First-principles data

Crystal, Space group, Theory, Remark, Heat of formation [eV per atom]
Hf2Co, "I4/mcm, no. 140", r²SCAN-L, -, -0.27
TaIr2In, Fm-3m, GGA-PBEsol, -, -0.17
NaAg2TlCl6, R3, PET-OMat-S (machine-learned potential), -, -0.98
Sc5N4, "R-3m, no. 166", r²SCAN, doubtful: it includes the strain energy of another functional's geometry, -1.96